{"compound": "zinc-blende GaAs", "space_group": "F-43m", "system": "Ga on As's site next to N on As's site, charge -1, spin 1/2, about C1 symmetry, nucleus: Ga with 4 Ga at 2.38 to 2.50 Å, part of the defect and with the most spin", "method": "DD-PBE0 on HSE06 geometries", "net spin on the atom (in its Voronoi cell) [electrons]": 0.220}
{"compound": "corundum (aluminium oxide)", "system": "carbon–zinc defect pair (C_Al–Zn_Al), charge +2, spin 1, about C1 symmetry, nucleus: Zn with 5 O at 1.92 to 2.12 Å, part of the defect, 1.96 Å from the atom with the most spin", "method": "DD-PBE0 on HSE06 geometries", "net spin on the atom (in its Voronoi cell) [electrons]": 0.013}
{"compound": "hafnium zirconate", "space_group": "Pc, #7", "system": "nitrogen–yttrium defect pair (N_O–Y_Zr), polar orthorhombic phase, Hf and Zr in alternate (001) planes, charge +3, spin 1/2, on the O site with 1 Hf and 2 Zr at a mean 2.11 Å, about C1 symmetry, nucleus: Y with 7 O at 2.09 to 2.77 Å and 1 N at 2.35 Å, part of the defect, 2.35 Å from the atom with the most spin", "method": "DD-PBE0 on HSE06 geometries", "net spin on the atom (in its Voronoi cell) [electrons]": 0.020}
{"compound": "elemental silicon", "system": "chlorine at an interstitial site (Cl_i), charge 0, spin 1/2, about C2 symmetry, nucleus: Si with 4 Si at 2.35 to 2.36 Å, 3.25 Å from the atom with the most spin, mean of 2 alike", "method": "PBEsol on HSE06 geometries", "remark": "the cell is far too small for this state; sensitive to the k-mesh", "net spin on the atom (in its Voronoi cell) [electrons]": 0.010}